Simulation summary

r²SCAN+rVV10, with independent particles gives YHg₂Te in Cmcm an optical constant k of the film at 365 nm of 2.85 and a refractive index n of the film at 365 nm of 2.36.

r²SCAN, with independent particles predicts that Heusler Ni₂TaAl (gap: HSE06, wavelength: 365, period: 100, width: 30, height: 100) has a refractive index n of the film at 365 nm of 3.99 and an optical constant k of the film at 365 nm of 2.55.

r²SCAN predicts that the (213̄0) facet of Y₃NiZn₃Ge₂ in P6̄2m (spin polarisation off) has an E_surf of 1.4 J/m^2.

r²SCAN predicts that Ca3CrN3 in Cmcm has a formation energy from the elements of -1.1 eV atom⁻¹.